| Crystal | Symmetry | Method | Result |
|---|---|---|---|
| C5H8LiNO4 | P2_12_12_1, No. 19 | r²SCAN+rVV10 | occupation n_1s per H atom 0.6; centre of gravity of the occupied H 1s states with respect to the top of the valence band -5.46 eV |
| C12H11AgF3N3O3S2 | P-1 | r²SCAN+rVV10 | occupation n_4d per Ag atom 9.8; centre of gravity of the occupied Ag 4d states with respect to the top of the valence band -2.05 eV; occupation n_2p per C atom 2.6; centre of gravity of the occupied C 2p states with respect to the top of the valence band -5.47 eV; occupation n_2p per O atom 4.8; centre of gravity of the occupied O 2p states with respect to the top of the valence band -3.57 eV |
| VRhIrZn | F-43m, No. 216 | r2SCAN | occupation n_3d per Zn atom 10; band center ε_3d − E_F of occupied Zn states -7.60 eV |
| C14H12Cl2F3NO5 | P1 | r²SCAN+rVV10 | occupation n_2p per C atom 2.5; centre of gravity of the occupied C 2p states with respect to the top of the valence band -5.12 eV; occupation n_1s per H atom 0.7; centre of gravity of the occupied H 1s states with respect to the top of the valence band -5.36 eV; occupation n_2p per O atom 4.5; centre of gravity of the occupied O 2p states with respect to the top of the valence band -3.54 eV |
| RbHPo | Amm2 | r²SCAN+rVV10 | occupation n_4p per Rb atom 6.0; band center ε_4p − E_F of occupied Rb states -11.37 eV; occupation n_1s per H atom 1.0; band center ε_1s − E_F of occupied H states -7.27 eV; occupation n_6p per Po atom 4.7; band center ε_6p − E_F of occupied Po states -1.26 eV |
| TaMoNi6 | Pmm2 | r2SCAN | occupation n_5d per Ta atom 4.1; band center ε_5d − E_F of occupied Ta states -3.41 eV; occupation n_4d per Mo atom 5.4; band center ε_4d − E_F of occupied Mo states -3.31 eV; occupation n_3d per Ni atom 8.8; band center ε_3d − E_F of occupied Ni states -2.30 eV |
| RbCuPdF5 | Pnma, No. 62 | r²SCAN+U | occupation n_2p per F atom 5.7; centre of gravity of the occupied F 2p states with respect to the top of the valence band -4.70 eV |
| La2CuSi | Amm2 | r2SCAN | occupation n_5d per La atom 2.2; band center ε_5d − E_F of occupied La states -1.66 eV; occupation n_4f per La atom 0.1; band center ε_4f − E_F of occupied La states -1.30 eV; occupation n_3d per Cu atom 9.7; band center ε_3d − E_F of occupied Cu states -3.25 eV |
| BaIn3Sn | Imm2 | r2SCAN | occupation n_5p per Ba atom 6.0; band center ε_5p − E_F of occupied Ba states -14.70 eV; occupation n_5s per In atom 1.2; band center ε_5s − E_F of occupied In states -5.67 eV; occupation n_5p per In atom 2.2; band center ε_5p − E_F of occupied In states -3.19 eV |
| K4U3ZrS8 | R-3m, No. 166 | r²SCAN+rVV10 | occupation n_3p per K atom 6.0; band center ε_3p − E_F of occupied K states -15.36 eV; occupation n_6d per U atom 2.2; occupation n_5f per U atom 3.0; band center ε_5f − E_F of occupied U states -0.99 eV; occupation n_4d per Zr atom 2.7 |
| LaIrInGa4 | P4/mmm | r2SCAN | occupation n_4p per Ga atom 1.9; band center ε_4p − E_F of occupied Ga states -3.51 eV |
| Ta3NiAl2N | Fd-3m, No. 227 | r2SCAN | occupation n_2p per N atom 4.0; band center ε_2p − E_F of occupied N states -6.60 eV |
| Ba6Sn2Ge | P-62m | r2SCAN | occupation n_4s per Ge atom 1.7; band center ε_4s − E_F of occupied Ge states -7.54 eV; occupation n_4p per Ge atom 4.3; band center ε_4p − E_F of occupied Ge states -1.37 eV |
| PtGaO4 | I4_1md, No. 109 | r2SCAN | occupation n_2p per O atom 4.8; band center ε_2p − E_F of occupied O states -3.50 eV |
| Tb2MgGe2 | P4/mbm, No. 127 | r2SCAN | occupation n_5d per Tb atom 2.3; band center ε_5d − E_F of occupied Tb states -2.11 eV; occupation n_4s per Ge atom 1.4; band center ε_4s − E_F of occupied Ge states -8.74 eV; occupation n_4p per Ge atom 3.2; band center ε_4p − E_F of occupied Ge states -2.60 eV |
| TlFeCr2O8 | C2/m, No. 12 | r²SCAN+U | occupation n_6s per Tl atom 1.9; centre of gravity of the occupied Tl 6s states with respect to the top of the valence band -1.70 eV; occupation n_6p per Tl atom 0.4; centre of gravity of the occupied Tl 6p states with respect to the top of the valence band -2.74 eV; occupation n_3d per Fe atom 5.6; centre of gravity of the occupied Fe 3d states with respect to the top of the valence band -5.61 eV |